Calculated properties

## the reaction cyclo[C(CHCH)CHCHCHCHCH]* → cyclo[C(CHCH)CCHCHCHCH]* + H* on Ru(10-15)
rev-vdW-DF2 results
C-H bond length in the transition state (breaking bond): 1.54 angstrom
transition-state imaginary-mode wavenumber with immobile slab atoms, sign dropped: 832 cm⁻¹
q_Bader(ads) at the TS: -0.99 e
zero-point energy contribution to the forward activation barrier: -0.17 eV